Calculated properties

We ran GW (G0W0 from HSE06) on GeSi5 (space group C222, orthorhombic) and found that its calculated band gap is 1.12 eV. We ran r²SCAN on In3YGe4O14 (space group R-3m, rhombohedral) and found that its harmonic mean of the directional hole effective masses is 1.504 m₀. When Cu2SiSe4 (space group I-42m, tetragonal) is calculated with r²SCAN, the length of lattice vector a is 5.434 Å, the lattice parameter c is 10.46 Å, the D_calc is 5.066 g/cc, the average nearest-neighbor distance ⟨dNN⟩ is 2.313 Å, the smallest first-neighbour distance of silicon is 2.290 Å and the longest Si–X distance (X = first-shell neighbor) is 2.290 Å. We ran DFT-LDA on Mg6TiO8 (space group Fm-3m) (remark: doubtful: it includes the strain energy of another functional's geometry) and found that its ΔEf is -3.10 eV/atom.